Calculated properties

With HSE06+SOC, we obtain for electron transport in rhombohedral Mo$_2$PbTl$_2$O$_8$ in No. 166 a Seebeck coefficient at 900 K (doping 1e+18 per cm³) of -710 μV/K, a Seebeck coefficient at 900 K (doping 1e+19 per cm³) of -511 μV/K, a Seebeck coefficient at 900 K (doping 1e+20 per cm³) of -313 μV/K and a Seebeck coefficient at 900 K (doping 1e+21 per cm³) of -121 μV/K. Calculations on holes in Ag4(SO4)Te in P213 with HSE06+SOC (remark: The holes are so heavy that they may hop rather than move in bands, which the calculation assumes) yield a Seebeck coefficient at 300 K (doping 1e+18 per cm³) of 699 μV/K, a Seebeck coefficient at 300 K (doping 1e+19 per cm³) of 500 μV/K, a Seebeck coefficient at 300 K (doping 1e+20 per cm³) of 302 μV/K and a Seebeck coefficient at 300 K (doping 1e+21 per cm³) of 108 μV/K.